1. Au7Ca (Fm-3m, no. 225), neutral vacancy on the Au sublattice (VAu) (next to 12 Au), 32-atom cell, Au-rich: DFT (PBEsol) E_f 0.79 eV